Calculations on trigonal Y2MgSbPo2 (P-3m1) with r²SCAN+rVV10 yield a formation energy from the elements of -1.14 eV/atom. With LDA, we obtain for monoclinic Be2VO3F3 (C2) an optical permittivity ε_opt of 2.81, a frequency of the lowest-lying optic mode at the zone centre of 49 1/cm and a highest optical phonon frequency for q → 0 including the nonanalytic term of 1108 1/cm. With r²SCAN, we obtain for trigonal RbC3 (P-3m1) a formation energy from the elements of -0.03 eV/atom. Calculations on hexagonal Hg2Pt3O8 (P6_3/mmc) with r²SCAN yield an atomic volume of 13.7 Å^3/atom. With r²SCAN, we obtain for orthorhombic LiZnAl (Imma) (wavelength: 200, thickness: 10) a b* (yellowness/blueness) of 0.00, a CIE 1976 a,b chroma of 2, a total solar absorptance of a smooth, flat surface of 29 %, a visible light transmittance of a film 10 nm thick of 10 %, a hyperbolic window width ΔE of 0.00 eV and a reflectance difference between polarizations at 200 nm of 5 points. Calculations on orthorhombic CaPbBr4 (Fdd2) with r²SCAN yield a m*e along the lightest axis of 0.52 mₑ, a largest principal value of the conduction-band effective mass tensor of 8.60 mₑ, a conduction-band density of states effective mass of 1.85 mₑ, a vertical energy gap from the conduction band edge to the next band up of 0.32 eV, a minimum CB to CB+1 separation ΔE_min around the CBM of 0.00 eV and a smallest principal effective mass of holes of 1.09 mₑ. With r²SCAN+rVV10, we obtain for Pb2SBr2 (P-3m1) (remark: without LO-TO splitting) a maximum zone-center phonon frequency (no LO-TO splitting) of 218 1/cm. Calculations on rhombohedral Na3Sb(AsF6)2F6 (R-3) with r²SCAN yield a formation energy from the elements of -2.63 eV/atom.